[PET-OMat-S (machine-learned potential)] Ni4Hg3Sn3 (P2/m), -1.5% biaxial strain in the (001) plane: volume = 18.1 Å³/atom